Computed values

- orthorhombic ordered Hf0.5Zr0.5O2 (100) (Pmmn, #59), 5.4 Å slab: GGA-PBE (remark: doubtful: it includes the strain energy of another functional's geometry) E_surf 1.68 J/m2
- orthorhombic ordered Sc0.8Al0.2N (010) (Immm, #71), 4.4 Å slab: GGA-PBEsol E_surf 1.21 J/m2
- Fe2AlB2 MAB phase (100), 4.3 Å slab: r²SCAN (remark: doubtful: it includes the strain energy of another functional's geometry) E_surf 3.12 J/m2
- Sc3In2N5 (C2/m), (100) surface, 9.3 Å film: GGA-PBE E_surf 2.14 J/m2